Simulation summary

1. (001) tetragonal ZrGeAs surface in P4/nmm: PET-MAD (on structures that it relaxed, not DFT) barrier to splitting gaseous H2 by a learned potential, which relaxed the structures 0.85 eV, barrier to splitting adsorbed H2 by a learned potential, which relaxed the structures 0.91 eV
2. monoclinic bismuth sulfochloride (BiSCl) in P2₁/m, (100) surface plane: r2SCAN+rVV10 ionization energy 6.5 eV
3. GaSb grown at 525 °C with anion share 0.2, incorporating 10% AlSb and 10^18.5 germanium atoms per cm³: VASP (PBEsol with hybrid band edges) log10 of the holes per cm³ 18.51, log10 of the solubility per cm³ 20.12, supersaturation -0.528 eV
4. trigonal TlBaGeH in P3m1: HSE06 calculated band gap 0.2 eV
5. Pb2MgWO6 in Pnma: r2SCAN energy of formation -2.1 eV/atom
6. cubic cesium hydride (CsH) in Pm-3m: HSE06 calculated least direct gap 3.65 eV; vs experimental value: CsH (Fm-3m): band gap = 4.4 eV (at zero pressure)
7. cubic AlBeB₃O₇ in P-43m: r2SCAN calculated least direct gap 8.16 eV
8. cubic CsHgCl3 in Pm-3m: HSE06+D3 net moment 0.0 μB/atom
9. tetragonal Pd₂ThGe₂ in I4/mmm: r2SCAN volume 19 Å³/atom
10. trigonal ThSrI₆ in P-31c: r2SCAN+rVV10 density 4.77 g/cm³, energy above competing phases 18 meV/atom, cohesive energy 3.71 eV/atom
11. tetragonal Zr₃Te in I-4: r2SCAN net moment 0.0 μB/atom
12. (0001) hexagonal Ni₃Th₇ surface in P6₃mc, spin polarisation off: PBE surface energy 1.2 J/m2
13. tetragonal Ga₄CrVHf in I-4m2: r2SCAN largest atomic moment 2.73 μB, magnetisation 0.00 T, size of the spin polarisation at Fermi level 0.0 %
14. tetragonal Al₂Ru₂LaB in P4/mmm: r2SCAN energy of formation -0.7 eV/atom
15. tetragonal Th₂N₂IBr in P4mm: r2SCAN+rVV10 calculated least direct gap 3.07 eV
16. monoclinic InPbCl₇ in C2/m: r2SCAN+rVV10 energy of formation -1.1 eV/atom